Computed values

Crystal, System, Theory, Remark, Ground-state q_Bader(Cu) [e], "QTAIM charge of Cu in the presence of the core hole, including the hole's charge [e]", Range (max − min) of Cu 2p3/2 shifts over like atoms in the initial-state approximation [eV]
bare Cu(111), "surface Cu atom (bonded to H and 9 Cu; level with the adsorbate-free surface's top heavy atom; one of 3 alike) beside reacted Ge2H6 (split into Ge2H5 (on Cu) and H (on Cu)), coverage 1.14 per nm²", r²SCAN on r²SCAN+rVV10 geometries, other products may be lower, 0.07, 0.56, 0.11